dissociative electron attachment to gas-phase SF3 yielding F⁻ and SF2
functional: CCSD(T)//ωB97X-D3(BJ)
remark: not checked against measurements
thermochemical reaction threshold ΔE(0 K): -1.01 eV

gas-phase dissociative electron attachment e⁻ + Al(tBu)Cl2 → AlCl2 + tBu⁻
functional: CCSD(T)//ωB97X-D3(BJ)
remark: not checked against measurements
thermochemical reaction threshold ΔE(0 K): 3.09 eV

the gas-phase dissociative ionization e⁻ + Hf(OiPr)4 → Hf(OiPr)3⁺ + OiPr + 2 e⁻
functional: r2SCAN-D4//ωB97X-D3(BJ)
remark: not checked against measurements
thermochemical reaction threshold ΔE(0 K): 10.66 eV

dissociative electron attachment to gas-phase SnClI yielding I⁻ and SnCl
functional: r2SCAN-D4//ωB97X-D3(BJ)
remark: not checked against measurements
thermochemical reaction threshold ΔE(0 K): -0.25 eV

the gas-phase dissociative ionization e⁻ + In(O2CH) → In⁺ + O2CH + 2 e⁻
functional: CCSD(T)//ωB97X-D3(BJ)
remark: not checked against measurements
thermochemical reaction threshold ΔE(0 K): 10.36 eV

gas-phase dissociative electron attachment e⁻ + Zn(CH2tBu)Cl → Zn(CH2tBu)⁻ + Cl
functional: B2GP-PLYP-D3(BJ)//ωB97X-D3(BJ)
remark: not checked against measurements
thermochemical reaction threshold ΔE(0 K): 3.82 eV

gas-phase dissociative ionization e⁻ + HfCpF2 → HfF2 + Cp⁺ + 2 e⁻
functional: r2SCAN-D4//ωB97X-D3(BJ)
remark: not checked against measurements; the spin-orbit correction may lower a closed shell slightly too much
thermochemical reaction threshold ΔE(0 K): 12.62 eV

NF⁺ + NF + 2e⁻ channel in electron ionization of gaseous N2F2, parent molecule: difluorodiazene
functional: ωB97M-V//ωB97X-D3(BJ)
thermochemical reaction threshold ΔE(0 K): 16.14 eV

YI(OH)⁺ formation from gas-phase YI2(OH) (e⁻ + YI2(OH) → YI(OH)⁺ + I + 2e⁻)
functional: CCSD(T)//ωB97X-D3(BJ)
remark: not checked against measurements
thermochemical reaction threshold ΔE(0 K): 10.00 eV

OH⁺ + Re(OH)3 + 2e⁻ fragmentation channel of gas-phase Re(OH)4 under electron impact
functional: ωB97M-V//ωB97X-D3(BJ)
remark: not checked against measurements
thermochemical reaction threshold ΔE(0 K): 16.35 eV

appearance of Cl⁺ from gaseous GeCl(NH2)3 under electron impact (co-products: Ge(NH2)3 + 2 e⁻)
functional: PBE0-D3(BJ)//ωB97X-D3(BJ)
remark: not checked against measurements
thermochemical reaction threshold ΔE(0 K): 17.17 eV

PH3⁺ + BCl2 + 2e⁻ fragmentation channel of gas-phase BCl2(PH3) under electron impact
functional: r2SCAN-D4//ωB97X-D3(BJ)
remark: not checked against measurements
thermochemical reaction threshold ΔE(0 K): 10.61 eV

the gas-phase dissociative ionization e⁻ + SiFCl2 → SiCl2 + F⁺ + 2 e⁻
functional: ωB97M-V//ωB97X-D3(BJ)
remark: not checked against measurements
thermochemical reaction threshold ΔE(0 K): 21.90 eV

electron-induced dipolar dissociation of gaseous CuCl(NH2) into CuCl⁺ and NH2⁻
functional: PBE0-D3(BJ)//ωB97X-D3(BJ)
remark: not checked against measurements; the double hybrid and the other functionals disagree
thermochemical reaction threshold ΔE(0 K): 11.83 eV

the gas-phase dissociative electron attachment e⁻ + WF5 → WF4 + F⁻
functional: ωB97M-V//ωB97X-D3(BJ)
remark: not checked against measurements
thermochemical reaction threshold ΔE(0 K): 1.25 eV

appearance of F⁺ from gaseous RuF2Cl2 under electron impact (co-products: RuFCl2 + 2 e⁻)
functional: ωB97M-V//ωB97X-D3(BJ)
remark: not checked against measurements; a ground state's spin is unsure
thermochemical reaction threshold ΔE(0 K): 20.51 eV

gas-phase dissociative electron attachment e⁻ + CrCp2 → CrCp⁻ + Cp
functional: r2SCAN-D4//ωB97X-D3(BJ)
remark: not checked against measurements
thermochemical reaction threshold ΔE(0 K): 2.92 eV

the gas-phase dissociative electron attachment e⁻ + ZnMeCl → ZnCl + CH3⁻
functional: CCSD(T)//ωB97X-D3(BJ)
remark: not checked against measurements
thermochemical reaction threshold ΔE(0 K): 3.25 eV

gas-phase dissociative ionization e⁻ + MeNHNH2 → NH2NHCH2 + H⁺ + 2 e⁻, parent molecule: methylhydrazine
functional: PBE0-D3(BJ)//ωB97X-D3(BJ)
thermochemical reaction threshold ΔE(0 K): 17.39 eV

the gas-phase ion-pair formation e⁻ + CrO2(OH)2 → CrO2(OH)⁺ + OH⁻ + e⁻
functional: CCSD(T)//ωB97X-D3(BJ)
remark: not checked against measurements; some of this molecule's thresholds have a large triples correction
thermochemical reaction threshold ΔE(0 K): 11.88 eV

appearance of H⁺ from gaseous SiHBr2I under electron impact (co-products: SiBr2I + 2 e⁻)
functional: CCSD(T)//ωB97X-D3(BJ)
remark: not checked against measurements
thermochemical reaction threshold ΔE(0 K): 17.29 eV

gas-phase dissociative electron attachment e⁻ + Co(C2Me2)(CO)(NO) → Co(C2Me2)(CO)⁻ + NO, C2Me2: 2-butyne
functional: r2SCAN-D4//ωB97X-D3(BJ)
remark: not checked against measurements; a ground state's spin is unsure
thermochemical reaction threshold ΔE(0 K): 1.81 eV

the gas-phase dissociative ionization e⁻ + TiOBr2 → TiOBr⁺ + Br + 2 e⁻
functional: PBE0-D3(BJ)//ωB97X-D3(BJ)
remark: not checked against measurements
thermochemical reaction threshold ΔE(0 K): 11.84 eV

the gas-phase dissociative ionization e⁻ + ZrHF2 → ZrHF⁺ + F + 2 e⁻
functional: CCSD(T)//ωB97X-D3(BJ)
remark: not checked against measurements
thermochemical reaction threshold ΔE(0 K): 14.06 eV